DFT results

[GGA-PBEsol] tetragonal Al3Ga4As6Sb [I-4m2], arsenic-site carbon (site 3 of 3), 8.33% C: a = 3.996 angstrom, cell length c = 39.66 angstrom, mean dopant-site bond length (CN = 4) = 2.023 angstrom, per-atom volume change ΔV/V0 = -4.458 %